{"compound": "K2Cd2SSe2", "space_group": "C2/m", "method": "DFT-PBEsol", "shear modulus (Hill average) [GPa]": 8.11, "Young's modulus (Hill average) [GPa]": 21.56, "Poisson's ratio (Hill average)": 0.329, "longitudinal speed of sound in a polycrystal [km/s]": 2.811, "transverse speed of sound in a polycrystal [km/s]": 1.419}
{"compound": "AgCu2PSe4", "space_group": "I-42m", "method": "r2SCANh", "volume [Å³/atom]": 21.7}
{"compound": "BeAg2GeS4", "space_group": "I-4", "method": "DFT-HSE06", "calculated band gap [eV]": 2.66}
{"compound": "HfGe3S2Se6", "space_group": "Pm", "method": "optB88-vdW", "density of states within about 0.4 eV of the Fermi level [states/eV per atom]": 0.353}
{"compound": "Ga3NSb2", "space_group": "I-4m2", "method": "AM05", "density of states within about 0.2 eV of the Fermi level [states/eV per atom]": 0.280}
{"compound": "ordered Mg0.75Zn0.25O", "space_group": "P-6m2", "system": "+1.5% biaxial strain in the (0001) plane", "method": "DFT-PBEsol", "energy relative to the unstrained cell [meV/atom]": 3.268, "mean in-plane stress, positive in tension [GPa]": 3.385}
{"compound": "Cs2TlCl3", "space_group": "Immm", "system": "-1.5% biaxial strain in the (001) plane", "method": "SCAN+rVV10", "calculated band gap [eV]": 4.27}
{"compound": "ordered Cs0.25Rb0.5K0.25H", "space_group": "P4/mmm", "system": "-4.5% biaxial strain in the (001) plane, other dimensions held", "method": "DFT-r2SCAN", "energy relative to the unstrained cell [meV/atom]": 12.76, "mean in-plane stress, positive in tension [GPa]": -1.850}
{"compound": "AgCuGa2Se4", "space_group": "I-42m", "method": "DFT-PBEsol", "lowest optical phonon at the zone centre (negative if imaginary) [cm⁻¹]": 46.88, "mean lattice thermal conductivity at 300 K [W/(m K)]": 2.947, "lattice thermal conductivity along the c axis at 300 K [W/(m K)]": 2.508, "mean lattice thermal conductivity at 300 K with a single isotope of each element [W/(m K)]": 2.969}
{"compound": "15R-silicon carbide", "space_group": "R3m", "system": "+0.8% uniaxial strain along [11-20]", "method": "non-SCC DFTB (tight binding)", "lowest optical phonon at the zone centre (negative if imaginary) [cm⁻¹]": 170.5}
{"compound": "YHf2N3", "space_group": "P-3m1", "system": "-1% uniaxial strain along [0001]", "method": "WC", "density of states within about 0.2 eV of the Fermi level [states/eV per atom]": 0.251}
{"compound": "NaSrInF6", "space_group": "P312", "method": "PET-MAD-S 1.6 (machine-learned potential)", "shear modulus (Hill average) [GPa]": 20.05, "Young's modulus (Hill average) [GPa]": 53.39, "elastic constant C11 [GPa]": 78.30, "elastic constant C12 [GPa]": 45.20, "elastic constant C13 [GPa]": 43.92, "elastic constant C33 [GPa]": 58.38}
{"compound": "Ti2Pd2LiAg", "space_group": "Amm2", "method": "DFT-PBEsol", "volume [Å³/atom]": 15.2}
{"compound": "BaSrSn", "space_group": "F-43m", "method": "DFT-r2SCAN", "energy of formation [eV/atom]": -0.73}
{"compound": "In2AlPSb2", "space_group": "Cm", "method": "PET-OMat-S (machine-learned potential)", "elastic Debye temperature [K]": 243.9}
{"compound": "Ti2WMoS2Se6", "space_group": "Pmm2", "system": "+2% biaxial strain in the (010) plane, other dimensions held", "method": "r2SCAN+D3(BJ)", "remark": "without LO-TO splitting", "top optical phonon [cm-1]": 380}